1. Pt6Al7InSi (space group P1): DFT-LDA (remark: doubtful: it includes the strain energy of another functional's geometry) E_mix (ref. Pt6In8Si and Pt6Al8Si, both R-3) 15.65 meV/atom
2. Pt4PdCu4 (space group I4/mmm), (100) surface, 8.0 Å film: GGA-PBEsol density of electronic states g(E) within roughly 0.2 eV on either side of the Fermi level 0.928 states/eV per atom
3. (0001) Fe surface (space group R-3m), 19.3-Å-thick slab: BEEF-vdW γ_surf 2.80 J/m²; vs experiment: Fe (δ, Im-3m): mean surface energy = 2.22 J/m² (high temperature, printed temperature unit doubtful)
4. (010) CdSnAsSb surface (space group Cc), 17.9-Å-thick slab: r2SCAN+D3(BJ)-ATM electron affinity 4.34 eV
5. (10-10) Ti3Co2Ga3 surface (space group P-62m), 22.8-Å-thick slab: GGA-PBEsol E_vac − EF 4.10 eV
6. cubic AlN (space group F-43m), point defect Cr(Al), site fraction 1/27: HSE (remark: doubtful: it includes the strain energy of another functional's geometry) substitution energy 3.51 eV
7. TmCo2B2C (space group I4/mmm): r²SCAN (remark: doubtful) formation energy -0.40 eV atom⁻¹
8. HfCo5 (space group F-43m), point defect Co(Hf) (q = 0), 24-atom host supercell, Co-rich regime: HSE (remark: doubtful: it includes the strain energy of another functional's geometry) ΔEf -0.84 eV
9. Sc2Ti2Ge2N (space group I4/mmm): PET-MAD-S 1.6 (machine-learned potential) formation energy -1.23 eV atom⁻¹
10. (110) AuNiSb surface (space group F-43m), 4.2-Å-thick slab: MS-B86bl (remark: doubtful: it includes the strain energy of another functional's geometry) γ_surf 0.94 J/m²
11. MgBi2Te4 (space group R-3m): HSE06+D3 lattice parameter a 4.333 Å, unit-cell parameter c 41.50 Å, ρ 7.032 g/cm³, average nearest-neighbor distance ⟨dNN⟩ 3.001 Å, average layer spacing d_avg 13.83 Å
12. (110) MoFe4 surface (space group I4/m), 18.0-Å-thick slab: GGA-PBEsol γ_surf 3.21 J/m²
13. MoSeTe (space group Pnnm), sheet, 1 layer: HSEsol IP 5.42 eV
14. (10-10) In3SbTe2 surface (space group P-3m1), 14.9-Å-thick slab: GGA-PBEsol γ_surf 0.50 J/m²
15. MgAgZn2 (space group I4/mmm), point defect Au(Zn), site fraction 1/16: HSE density of electronic states g(E) within roughly 0.4 eV on either side of the Fermi level 0.244 states/eV per atom
16. Fe4Al3, (001)-oriented film, approximately 10 Å thick, {100} in cubic notation, with silicon replacing the outermost aluminum: PBEsol+SOC magnetization M 1.21 μB per atom
17. (010) SrAg2InGa surface (space group Imm2), 6.7-Å-thick slab: HSE E_vac − EF 3.74 eV
18. (110) NbNi surface (space group P4/mmm), 13.4-Å-thick slab: GGA-PBEsol E_vac − EF 4.19 eV
19. Cu2AlGaBr8 (space group C2): GGA-PBEsol optical absorption threshold at 10 per micron 4.138 eV, R at 589 nm 15.71 %, n(589 nm) 2.305, imaginary refractive index (589 nm) 0.123, n(193 nm) 2.581, imaginary refractive index (193 nm) 0.807
20. RhCu2In (space group I-4m2), neutral Cu-on-Rh antisite, 32-atom cell: HSE density of electronic states g(E) within roughly 0.4 eV on either side of the Fermi level 0.279 states/eV per atom
21. Na3LiMn2Br4Cl4 (space group Pm): evGW@r2SCAN computed band gap 6.64 eV
22. AuSnAs, (11-20)-oriented film, thickness: approx. 8 Å, indexing: ordered cell, substitution: Hg for outermost Au: GGA-PBEsol average nearest-neighbor distance ⟨dNN⟩ 2.695 Å, vertical distance between the top and bottom atoms 6.443 Å, distance from a substituted site to the nearest host atom in the film 2.765 Å
23. SnGeSSe (space group Pm), point defect Bi(Ge) (next to 2 S and 1 Se), 12.5% Bi substitution: rev-vdW-DF2 computed widest band gap in the vicinity of the Fermi level 0.492 eV, computed HOMO-LUMO energy gap ΔEHL 0.000 eV
24. Bi2Sb2Se3Te3 (space group C2/m), neutral Te-on-Bi antisite, 30-atom cell: optB88-vdW computed HOMO-LUMO energy gap ΔEHL 0.000 eV
25. ScAs3S6 (space group P21/m), point defect Sn(As) (site 1 of 3), site fraction 1/12: r2SCAN+D3(BJ) lattice parameter a 10.92 Å, length of lattice vector b 3.543 Å, unit-cell parameter c 11.33 Å, average distance from the dopant site to its 3 nearest neighbors 2.623 Å, relative change in volume per atom 0.638 %
26. Hf3S5Te (space group P31m), nanosheet, 4 ML: r²SCAN (remark: doubtful) IP 6.00 eV
27. Ni3GeSi (space group P-6m2): GGA-PBEsol mean atomic volume 12.1 Å³/atom
28. (110) Ru4Rh5 surface (space group I4/mmm), 11.3-Å-thick slab: HSE density of electronic states g(E) within roughly 0.2 eV on either side of the Fermi level 0.845 states/eV per atom
29. TiCoSi4 (space group R-3m), point defect Al(Si) (6-fold site), site fraction 1/16: r²SCAN substitution energy 0.02 eV
30. BaHf4S8 (space group R-3m), point defect O(S) (site 2 of 2), site fraction 1/16: GGA-PBEsol density of electronic states g(E) within roughly 0.4 eV on either side of the Fermi level 0.320 states/eV per atom
31. SnO (space group P212121), (010) surface, 10.9 Å film: EV93 IP 4.44 eV; vs experiment: SnO (P4/nmm): ionisation energy = 4.65 eV (film, p-type, measured in air, photoelectron spectroscopy in air)
32. (11-20) Sc2BiS surface (space group R-3m), 7.6-Å-thick slab: MACE-MPA-0 (machine-learned potential) γ_surf 0.78 J/m²